compound	system	functional	remark	result
bare W(110)	reaction Ru(EtCp)2 → C14H17Ru* + H* (by C-H scission; Ru(EtCp)2 = bis(ethylcyclopentadienyl)ruthenium) at a full inhibitor layer of butanethiol (bound by BuSH → C4H9* + S* + ½ H2; 2.7 per nm²), less one molecule per cell,, 1.48 nm² cell	r2SCAN+rVV10	not checked against measurements	transition-state energy (relative to the separated reactants) -0.54 eV; activation barrier (from the adsorbed state) 1.02 eV; shift of the transition-state energy by the inhibitor (inhibited less uninhibited surface, each at its best site) 3.48 eV
pristine Mo(110)	reaction Mo(cht)(CO)3 → Mo(cht)(CO)3* (between the inhibitors; Mo(cht)(CO)3 = tricarbonyl(cycloheptatriene)molybdenum) at a full inhibitor layer of trimethoxy(propyl)silane (bound by Si(nPr)(OMe)3 → SiC5H13O2* + CH2O* + ½ H2; 2.0 per nm²), slab cell with a surface area of 1.54 nm²	optB88-vdW//r2SCAN+rVV10	not checked against measurements; the inhibitors move aside, over an unknown barrier; the top may be a constrained point on the way into the layer	transition-state energy (relative to the separated reactants) 0.33 eV; activation barrier (from the adsorbed state) 1.26 eV
pristine Cu(111)	reaction HfCl4 → HfCl3* + Cl* at a full inhibitor layer of hexanethiol (bound by HexSH → C6H13S* + ½ H2; 6.1 per nm²), slab cell with a surface area of 1.48 nm²	r2SCAN+rVV10	not checked against measurements; an inhibitor lifts off the surface, over an unknown barrier; from a constrained structure, not a true saddle; includes a rearrangement of the surface; the inhibitors move aside, over an unknown barrier; the top may be a constrained point on the way into the layer	transition-state energy (relative to the separated reactants) 1.57 eV; activation barrier (from the adsorbed state) 1.87 eV; shift of the transition-state energy by the inhibitor (inhibited less uninhibited surface, each at its best site) 2.69 eV
amorphous SiBCN containing 8 atomic percent hydrogen (modeled as Si28B24N54C8H10)	reaction B-C + H2O → B-OH + H-C of one molecule with one B-C bond, mean from a sample of 3 typical bonds	r2SCAN+rVV10	barely checked against measurements; the glass is a bond-switching model; this glass's gap and easiest reactions may be those of defects; probably about 0.2 eV too low, to judge by coupled cluster on molecules; many such bonds gave no path; at some sites a higher saddle may lie on the way	transition-state energy (relative to the free gas and the empty glass) 1.12 eV; activation barrier (from the molecule's lowest state beside the bond) 1.76 eV
OH-terminated amorphous SiO2 (4.1 OH nm⁻²)	reaction O-[C3H9Si]* + TaCl5 → O-TaCl4* + [C3H9Si]Cl at a full inhibitor layer of (dimethylamino)trimethylsilane (bound by SiMe3(NMe2) + H* → SiC3H9* + C2H7N; 2.8 per nm²), less one molecule per cell,, slab cell with a surface area of 1.45 nm²	HSE06-D3(BJ)//r2SCAN+rVV10	not checked against measurements; one patch of a glass that a learned potential made; the slab has a lower form	transition-state energy (relative to the separated reactants) 0.88 eV; activation barrier (from the adsorbed state) 1.82 eV; reaction energy (from the separated reactants to the adsorbed products) -0.31 eV; reaction energy (from the separated reactants to the separated products) -0.46 eV
pristine Ru(0001)	reaction Ru(tmm)(CO)3 → Ru(tmm)(CO)2* + CO* (Ru(tmm)(CO)3 = tricarbonyl(trimethylenemethane)ruthenium) at a full inhibitor layer of butanethiol (bound by BuSH → C4H9S* + ½ H2; 5.7 per nm²), slab cell with a surface area of 1.57 nm²	rev-vdW-DF2//r2SCAN+rVV10	not checked against measurements; the inhibitors move aside, over an unknown barrier; the top may be a constrained point on the way into the layer	transition-state energy (relative to the separated reactants) 4.43 eV; shift of the transition-state energy by the inhibitor (inhibited less uninhibited surface, each at its best site) 7.77 eV
non-crystalline Zn2SiO4	reaction Zn-O + H2O → Zn-OH + H-O of one molecule with one Zn-O bond, for cleavage of one typical Zn–O bond of length 2.07 Å, Zn center bound to 5 O, departing O bound to 1 Si and 3 Zn, angles at O of 96°, 117° and 121° to the bond	PBE0-D3(BJ) on r2SCAN+rVV10 geometries	barely checked against measurements; a learned potential made the glass; other bonds change too; probably about 0.2 eV too low, to judge by coupled cluster on molecules; the search is unsure in glasses with a metal; a higher saddle may lie on the way	transition-state energy (relative to the free gas and the empty glass) 1.27 eV; activation barrier (from the molecule's lowest state beside the bond) 0.68 eV
non-crystalline Al2SiO5	reaction Si-O + NH3 → Si-NH2 + H-O of one molecule with one Si-O bond, mean from a sample of 3 typical bonds	r2SCAN on r2SCAN+rVV10 geometries	barely checked against measurements; a learned potential made the glass; probably about 0.2 eV too low, to judge by coupled cluster on molecules; the search is unsure in glasses with a metal; at some sites the attacked bond doesn't fully break; at some sites a higher saddle may lie on the way	transition-state energy (relative to the free gas and the empty glass) 2.46 eV
amorphous Si3N4 with 4.3 NH2 and 4.3 NH per nm²	reaction [C5HF6O2]* + MoO2Cl2 → Cl* + [C5HF6O2]MoO2Cl at a full inhibitor layer of hexafluoroacetylacetone (enol) (bound by Hhfac + NH2* → C5HO2F6* + NH3; 1.7 per nm²), less one molecule per cell,, 1.16 nm² cell	r2SCAN+rVV10	not checked against measurements; its edge-sharing tetrahedra may be unusually reactive; one patch of a glass that a learned potential made; the slab has a lower form	transition-state energy (relative to the separated reactants) 1.27 eV; activation barrier (from the adsorbed state) 2.48 eV; reaction energy (from the separated reactants to the adsorbed products) -0.36 eV; reaction energy (from the separated reactants to the separated products) 0.48 eV
bare TiN(100) surface	reaction [C2H6N]* + Ru(chd)(CO)3 → [C2H6N]Ru(chd)(CO)2* + CO (Ru(chd)(CO)3 = tricarbonyl(1,3-cyclohexadiene)ruthenium) at a full inhibitor layer of bis(dimethylamino)dimethylsilane (bound by SiMe2(NMe2)2 → SiC4H12N* + C2H6N*; 1.1 per nm²), slab cell with a surface area of 1.78 nm²	rev-vdW-DF2//r2SCAN+rVV10	not checked against measurements; a spectator ligand has slipped on or left its metal; from a constrained structure, not a true saddle; its electronic state is in doubt; the true top may be higher	transition-state energy (relative to the separated reactants) 1.66 eV; activation barrier (from the adsorbed state) 2.09 eV
OH-terminated amorphous HfO2 (6.7 OH nm⁻²)	reaction Hf(NMe2)4 → HfC8H24N4(H)* (in which the surface's O-H bond parts, with what it took from the surface in brackets; Hf(NMe2)4 = tetrakis(dimethylamido)hafnium) at a full inhibitor layer of butylphosphonic acid (bound by BuPO3H2 + OH* → PC4H10O3* + H2O; 3.3 per nm²), less one molecule per cell,, slab cell with a surface area of 1.19 nm²	HSE06-D3(BJ)//r2SCAN+rVV10	not checked against measurements; from a constrained structure, not a true saddle; one patch of a glass that a learned potential made	transition-state energy (relative to the separated reactants) -0.99 eV; shift of the transition-state energy by the inhibitor (inhibited less uninhibited surface, each at its best site) 1.48 eV
porous OSG low-k dielectric (SiCOH) with Si:CH3 = 3:2 (represented by Si27C18O45H54)	reaction Si-O + HF → Si-F + H-O of one molecule with one Si-O bond, at a typical Si–O–Si linkage of 141°, breaking bond 1.62 Å, target Si bonded to 3 O and 1 C, leaving O to 2 Si	rev-vdW-DF2 on r2SCAN+rVV10 geometries	barely checked against measurements; the glass is a bond-switching model; probably about 0.2 eV too low, to judge by coupled cluster on molecules	transition-state energy (relative to the free gas and the empty glass) 0.88 eV; activation barrier (from the molecule's lowest state beside the bond) 1.28 eV
native copper oxide modeled as Cu2O(100) with 5.6 bridging OH nm⁻²	reaction O-H* + MoCl5 → O-MoCl4* + HCl at a full inhibitor layer of acetic acid (bound by AcOH + OH* → C2H3O2* + H2O; 5.6 per nm²), less one molecule per cell,, slab cell with a surface area of 1.43 nm²	rev-vdW-DF2//r2SCAN+rVV10	not checked against measurements; an unconfirmed saddle	transition-state energy (relative to the separated reactants) 0.33 eV; activation barrier (from the adsorbed state) 1.08 eV; shift of the transition-state energy by the inhibitor (inhibited less uninhibited surface, each at its best site) 1.82 eV
non-crystalline ZrSiO4	reaction Zr-O + H2O → Zr-OH + H-O of one molecule with one Zr-O bond, mean from a sample of 3 typical bonds	rev-vdW-DF2 on r2SCAN+rVV10 geometries	barely checked against measurements; a learned potential made the glass; probably about 0.2 eV too low, to judge by coupled cluster on molecules; the search is unsure in glasses with a metal; at some sites the attacked bond doesn't fully break; at some sites a higher saddle may lie on the way; at some sites it includes a lasting rearrangement of the glass	transition-state energy (relative to the free gas and the empty glass) 1.29 eV
non-crystalline Ga2O3	reaction Ga-O + H2O → Ga-OH + H-O of one molecule with one Ga-O bond, single typical site: bond length 1.84 Å, Ga under attack with 4 O neighbors, departing O with 3 Ga neighbors and angles to the bond of 114° and 114°	r2SCAN on r2SCAN+rVV10 geometries	barely checked against measurements; a learned potential made the glass; other bonds change too; probably about 0.2 eV too low, to judge by coupled cluster on molecules; the search is unsure in glasses with a metal; the attacked bond doesn't fully break	transition-state energy (relative to the free gas and the empty glass) 2.09 eV; activation barrier (from the molecule's lowest state beside the bond) 1.45 eV
silicon-rich hydrogenated amorphous silicon nitride (SiN:H) with 13% H (modelled as Si52N56H16)	reaction Si-N + NH3 → Si-NH2 + H-N of one molecule with one Si-N bond, at one 1.71 Å bond picked as typical, with the attacked Si bonded to 1 H and 3 N, and the leaving N to 3 Si at angles of 115° and 118° to the bond	PBE0-D3(BJ) on r2SCAN+rVV10 geometries	barely checked against measurements; the glass is a bond-switching model; probably about 0.2 eV too low, to judge by coupled cluster on molecules; the attacked bond doesn't fully break; includes a lasting rearrangement of the glass	transition-state energy (relative to the free gas and the empty glass) 2.88 eV
OH-terminated amorphous Al2O3 (7.2 OH nm⁻²)	reaction AlMe3 → AlMe2* + Me* (AlMe3 = trimethylaluminium) at a full inhibitor layer of (dimethylamino)trimethylsilane (bound by SiMe3(NMe2) + H* → SiC3H9* + C2H7N; 2.7 per nm²), less one molecule per cell,, slab cell with a surface area of 1.11 nm²	optB88-vdW//r2SCAN+rVV10	not checked against measurements; from a constrained structure, not a true saddle; one patch of a glass that a learned potential made; the slab has a lower form	transition-state energy (relative to the separated reactants) 0.21 eV; activation barrier (from the adsorbed state) 2.05 eV; shift of the transition-state energy by the inhibitor (inhibited less uninhibited surface, each at its best site) 1.39 eV
non-crystalline Hf2Si2O5N2	reaction Hf-O + HF → Hf-F + H-O of one molecule with one Hf-O bond, at one 1.89 Å bond picked as typical, with the attacked Hf bonded to 3 O and 2 N, and the leaving O to 1 Si and 1 Hf at an angle of 157° to the bond	r2SCAN+rVV10	barely checked against measurements; a learned potential made the glass; probably about 0.2 eV too low, to judge by coupled cluster on molecules; the search is unsure in glasses with a metal; the attacked bond doesn't fully break	transition-state energy (relative to the free gas and the empty glass) 0.32 eV; activation barrier (from the molecule's lowest state beside the bond) 0.94 eV
OH-terminated amorphous InGaZnO4 (6.9 OH nm⁻²)	reaction Ru(tmm)(CO)3 → Ru(tmm)(CO)2* + CO (Ru(tmm)(CO)3 = tricarbonyl(trimethylenemethane)ruthenium) at a full inhibitor layer of (dimethylamino)trimethylsilane (bound by SiMe3(NMe2) + H* → SiC3H9* + C2H7N; 3.4 per nm²), slab cell with a surface area of 1.16 nm²	rev-vdW-DF2//r2SCAN+rVV10	not checked against measurements; a structure isn't fully relaxed; from a constrained structure, not a true saddle; one patch of a glass that a learned potential made; the slab has a lower form	transition-state energy (relative to the separated reactants) 3.58 eV; activation barrier (from the adsorbed state) 3.95 eV; shift of the transition-state energy by the inhibitor (inhibited less uninhibited surface, each at its best site) 2.65 eV
OH-terminated amorphous Ta2O5 (4.7 OH nm⁻²)	reaction O-H* + MoO2Cl2 → O-MoO2Cl* + HCl at a full inhibitor layer of trimethoxy(propyl)silane (bound by Si(nPr)(OMe)3 + H* → SiC5H13O2* + CH4O; 1.6 per nm²), slab cell with a surface area of 1.27 nm²	r2SCAN+rVV10	not checked against measurements; one patch of a glass that a learned potential made; the slab has a lower form	transition-state energy (relative to the separated reactants) -0.32 eV; activation barrier (from the adsorbed state) 0.66 eV; shift of the transition-state energy by the inhibitor (inhibited less uninhibited surface, each at its best site) 0.93 eV; reaction energy (from the separated reactants to the adsorbed products) -0.74 eV; reaction energy (from the separated reactants to the separated products) -0.26 eV
borophosphosilicate glass with three B and two P to 14 Si (modelled as Si28B6P4O75)	reaction B-O + H2O → B-OH + H-O of one molecule with one B-O bond, at one 1.35 Å bond picked as typical, with the attacked B bonded to 3 O, and the leaving O to 1 B and 1 Si at an angle of 142° to the bond	r2SCAN on r2SCAN+rVV10 geometries	barely checked against measurements; the glass is a bond-switching model; probably about 0.2 eV too low, to judge by coupled cluster on molecules	transition-state energy (relative to the free gas and the empty glass) 0.91 eV; activation barrier (from the molecule's lowest state beside the bond) 1.28 eV
pristine Pt(111)	reaction Hf(MeCp)2Me2 → Hf(MeCp)2Me* + Me* (Hf(MeCp)2Me2 = dimethylbis(methylcyclopentadienyl)hafnium), slab cell with a surface area of 1.07 nm²	rev-vdW-DF2//r2SCAN+rVV10	r2SCAN+rVV10 missed its lab check on barriers; its electronic state is in doubt	transition-state energy (relative to the separated reactants) -1.44 eV
amorphous Si2N2O	reaction Si-O + NH3 → Si-NH2 + H-O of one molecule with one Si-O bond, at one 1.61 Å bond picked as typical, with the attacked Si bonded to 1 O and 3 N, and the leaving O to 2 Si at an angle of 163° to the bond	r2SCAN+rVV10	barely checked against measurements; a learned potential made the glass; probably about 0.2 eV too low, to judge by coupled cluster on molecules; the highest of 2 saddles; a higher saddle may lie on the way	transition-state energy (relative to the free gas and the empty glass) 2.93 eV
pristine Co(0001)	reaction [C4H9S]* + MoO2Cl2 → Cl* + [C4H9S]MoO2Cl at a full inhibitor layer of butanethiol (bound by BuSH → C4H9S* + ½ H2; 6.1 per nm²), slab cell with a surface area of 1.47 nm²	rev-vdW-DF2//r2SCAN+rVV10	not checked against measurements; from a constrained structure, not a true saddle; the top may be a constrained point on the way into the layer	transition-state energy (relative to the separated reactants) 2.36 eV